orthorhombic In2N5Y3 (No. 71) by DFT-PBEsol → frequency of the lowest Γ-point optical mode (negative values denote imaginary frequencies) 85.64 cm⁻¹
monoclinic Hf3SSe3Te2 (No. 8), +1.6% biaxial strain in the (100) plane, other dimensions held by HSE06+D3(BJ) → calculated bandgap energy 0.65 eV
Ti6C3N (C2) by DFT (r2SCAN) → crystal density 4.688 g/cc, average nearest-neighbor distance ⟨d_NN⟩ 2.088 Å, length of lattice vector a 5.238 Å, lattice parameter b 9.182 Å, cell parameter along the c axis 5.237 Å, angle between the a and c axes of the conventional cell 108.5 degrees
rhombohedral AlLaO6ScY (No. 146), -1% uniaxial strain along [11-20] by r2SCAN+rVV10 → elastic strain energy 0.973 meV atom⁻¹, uniaxial stress (tension positive) -2.328 GPa
orthorhombic Co6TaTi5 (No. 65) by EAM (force field) → cell volume per atom 14.2 Å³ per atom
monoclinic GeSi13 (No. 8), -1.6% uniaxial strain along [010] by DFT-PBEsol (remark: doubtful: the gap is so narrow that the bands may be inverted) → m_h* (harmonic average over directions) 0.213 m_e
Ca2AsI (P3m1), +3.38% shear strain between [0001] and [1-100] by DFT (r2SCAN) → average nearest-neighbor distance ⟨d_NN⟩ 2.977 Å, minimum first-shell distance around I 3.150 Å, first-shell I bond distance (max.) 3.300 Å
cubic HfLiRhSn (No. 216) by hybrid DFT (HSE06) → calculated bandgap energy 1.81 eV
trigonal AgCu5Ru2 (No. 156), +3% uniaxial strain along [0001] by DFT (LDA) → density of states within about 0.2 eV of the Fermi energy 0.776 states/eV per atom, elastic strain energy 8.124 meV atom⁻¹, uniaxial stress (tension positive) 7.213 GPa
trigonal BiI6KMg (No. 149) by DFT-PBEsol → bulk elastic modulus 11 GPa
tetragonal CHf4N4V (No. 107) by MACE-MPA-0 (machine-learned potential) → bulk elastic modulus 269 GPa
Ru3ZnSi2 (P4/mmm), at 12 GPa by MS-PBEl → calculated bandgap energy 0.00 eV
rhombohedral Mg2Pt9Sc (No. 166) by MACE-MPA-0 (machine-learned potential) (remark: without LO-TO splitting) → highest optical phonon frequency at Γ 248 cm⁻¹
tetragonal AlS3Y4 (No. 139) by HSEsol → cell volume per atom 21.9 Å³ per atom
rhombohedral CoNi (No. 166), at 9 GPa by SCAN → calculated bandgap energy 0.00 eV
monoclinic Ge3PbTe4 (No. 8) by hybrid DFT (HSE06) → E − E(R3m ordering) -13.43 meV atom⁻¹